Task: estimate the DFT (PBEsol) result for Zr3Zn (space group P-6m2, no. 187).
Answer: B0 90 GPa

Q: What does DFT (PBEsol) give for ZnTlAlSeS2Te (space group P1)?
A: The B0 is 38 GPa.

Q: What does PET-OMat-S (machine-learned potential) give for AlGa5InP7 (space group R3m, no. 160)?
A: The B0 is 73 GPa.

Task: estimate the DFT (PBEsol) result for In3LiBa (space group I-4m2, no. 119).
Answer: B0 36 GPa

Q: What does SevenNet-l3i5 (machine-learned potential) give for Hg2ZnMgS4 (space group Cm, no. 8)?
A: The B0 is 52 GPa.

Q: What does HSE06 hybrid DFT give for AlPdRuMn (space group F-43m, no. 216) (remark: not the ground state)?
A: The B0 is 173 GPa.

Task: estimate the PET-OMAD-S (machine-learned potential) result for CuAgIn2S2Se2 (space group P1).
Answer: B0 60 GPa

Q: What does SevenNet-0 (machine-learned potential) give for TaNbBi2O10 (space group Amm2)?
A: The B0 is 35 GPa.